First-principles data

Crystal	Theory	Remark	Silicon–iodine bond length in the adsorbate [Å]
SiIOC(CH3)(CHC(CH3)(O))/NiSi(111) (Ni/Si termination)	rev-vdW-DF2	-	2.49
SiIOCH3 adsorbed on Si-terminated TaSi2(10-12)	rev-vdW-DF2	a pose with a barely broken bond is lower; some starts fell apart, so it may be short-lived	2.51